Computed values

a-InGaZnO<sub>4</sub> model prepared by cooling at 270 K/ps, O vacancy (charge +1; the missing O was bonded to 2 In and 1 Ga; nearest metals Ga at 2.0 Å, In at 2.3 Å, In at 2.6 Å, Zn at 2.8 Å and In at 3.1 Å); HSE (remark: not checked against measurements; a learned potential made the glass); E<sub>q</sub> − ½(E_(q−1) + E_(q+1)) (> 0: charge state q never stable): 0.23 eV